Compound	Symmetry	Functional	Result
BeZnSi₂As₄	I4̄	r2SCAN meta-GGA	elastic constant (C11) 133 GPa; elastic constant (C12) 52.1 GPa; elastic constant (C13) 54.4 GPa; elastic constant (C33) 134 GPa; elastic constant (C44) 70.0 GPa; elastic constant (C66) 68.2 GPa
C₂H₇Cl₂MnNO₂	C2/c	r2SCAN+U+rVV10	elastic constant (C44) 10.2 GPa; elastic constant (C55) 6.2 GPa; elastic constant (C66) 4.4 GPa; elastic constant (C15) -0.6 GPa; elastic constant (C25) 0.9 GPa; elastic constant (C35) 2.7 GPa
La2CoCu2	C2/m	r2SCAN meta-GGA	elastic constant (C11) 77.0 GPa; elastic constant (C12) 46.4 GPa; elastic constant (C13) 47.4 GPa; elastic constant (C22) 77.3 GPa; elastic constant (C23) 40.9 GPa; elastic constant (C33) 81.5 GPa
K₃SrCe₂S₆	C2/m	r2SCAN+rVV10	elastic constant (C46) 8.4 GPa